DFT results

Within r2SCAN, CaAlSiH (P3m1) is found to have a theoretical density of 2.29 g/cc, an E_compound − E_competing phases of 5 meV atom⁻¹ and an energy of cohesion of 3.64 eV atom⁻¹.
Within r2SCAN+rVV10, AgPO3 (P212121) is found to have a theoretical density of 4.84 g/cc, an E_compound − E_competing phases of 27 meV atom⁻¹ and an energy of cohesion of 4.76 eV atom⁻¹.
antimonyl iodide (Cmce) was studied in vdW-DF3-opt2, where its theoretical density equals 6.22 g/cc and its E_compound − E_competing phases equals 16 meV atom⁻¹.
Th2Tl (I4/mcm) was studied in r2SCAN, where its theoretical density equals 11.84 g/cc, its E_compound − E_competing phases equals 3 meV atom⁻¹, its energy of cohesion equals 4.82 eV atom⁻¹ and its density of states at the Fermi energy equals 0.84 per eV per atom.
Within r2SCAN, Ti2AlAgS6 (P-31m) is found to have a theoretical density of 3.51 g/cc, an E_compound − E_competing phases of 64 meV atom⁻¹ and an energy of cohesion of 4.56 eV atom⁻¹.
Ti2Cu3Li4O9 (C2/m) was studied in r2SCAN, where its theoretical density equals 4.37 g/cc, its E_compound − E_competing phases equals 78 meV atom⁻¹ and its energy of cohesion equals 5.02 eV atom⁻¹.
BiLi2SeBr3 (R3m) was studied in optB86b-vdW, where its theoretical density equals 4.62 g/cc.
Within r2SCAN+rVV10, Zr2SrRaO6 (P4/mmm) is found to have a theoretical density of 6.71 g/cc and an energy of cohesion of 6.87 eV atom⁻¹.
ScBe3AgS5 (P3m1) was studied in r2SCAN, where its theoretical density equals 3.35 g/cc and its energy of cohesion equals 4.57 eV atom⁻¹.
Within rev-vdW-DF2, RbNaSn2P2 (P-3m1) is found to have a theoretical density of 3.97 g/cc and an E_compound − E_competing phases of 33 meV atom⁻¹.
LiMg2HgCd2 (Pmma) was studied in PBEsol, where its theoretical density equals 6.78 g/cc and its density of states at the Fermi energy equals 0.29 per eV per atom.
Sn2In2Cd (P-3m1) was studied in r2SCAN+rVV10, where its theoretical density equals 7.55 g/cc, its E_compound − E_competing phases equals 92 meV atom⁻¹, its energy of cohesion equals 2.62 eV atom⁻¹ and its density of states at the Fermi energy equals 0.41 per eV per atom.
Ga7Sr (P4/mmm) was studied in r2SCAN, where its theoretical density equals 5.87 g/cc, its energy of cohesion equals 3.00 eV atom⁻¹ and its density of states at the Fermi energy equals 0.237 per eV per atom.
Within r2SCAN, LiMgPdIn (F-43m) is found to have a theoretical density of 6.09 g/cc, an E_compound − E_competing phases of 128 meV atom⁻¹, an energy of cohesion of 2.89 eV atom⁻¹ and a density of states at the Fermi energy of 0.32 per eV per atom.
Within r2SCAN, CaCuO2 (P4/mmm) is found to have a theoretical density of 4.83 g/cc, an E_compound − E_competing phases of -11 meV atom⁻¹ and a density of states at the Fermi energy of 0.03 per eV per atom.
Within r2SCAN, InTl2Cd (Fm-3m) is found to have a theoretical density of 9.61 g/cc, an energy of cohesion of 1.84 eV atom⁻¹ and a density of states at the Fermi energy of 0.492 per eV per atom.